According to r2SCAN with a full core hole, an O atom (of a hydroxyl; neighbours Zn at 1.98 Å (which has 4 O), In at 2.20 Å (6 O), In at 2.46 Å (6 O); H at 0.980 Å; 0.98 Å from the defect) at interstitial H (charge +1; as a hydroxyl; nearest metals Zn at 2.4 Å, In at 2.7 Å, In at 2.9 Å, Zn at 2.9 Å and In at 2.9 Å) in amorphous InGaZnO4 (a-InGaZnO4) (remark: such values missed their lab check; a learned potential made the glass; includes a lasting rearrangement of the glass) has a shift of the onset of the O K-edge absorption (relative to the same atom without the defect) of 1.61 eV and a shift of the centroid of the O K-edge absorption (relative to the same atom without the defect) of 0.77 eV.